Calculated properties

Formula; System; Functional; Remark; Electric quadrupole coupling constant C_Q of the O-17 nucleus [MHz]
a-GaZnO (Ga:Zn = 2:1); "O atom (bonded to 3 Ga and 1 Zn; 2.76 Å from the defect) at an O vacancy holding one H (charge +1; as H on metal; the missing O was bonded to 2 Ga and 2 Zn; nearest metals Ga at 1.7 Å, Ga at 2.2 Å, Zn at 2.5 Å, Zn at 2.5 Å and Zn at 2.9 Å)"; LAK on r2SCAN geometries; "such values missed their lab check; a learned potential made the glass"; -2.67
a-InGaO (In:Ga = 2:1); "O atom (bonded to 2 In and 1 Ga; 3.81 Å from the defect) at interstitial H (charge -1; as a hydroxyl; nearest metals Ga at 2.4 Å, In at 2.5 Å, In at 2.6 Å, In at 2.6 Å and In at 2.9 Å)"; LAK on r2SCAN geometries; "such values missed their lab check; a learned potential made the glass; it may ionize in a larger cell; metals trap two of the electrons, and in HSE06 such forms are almost never as stable as charge +1"; 4.44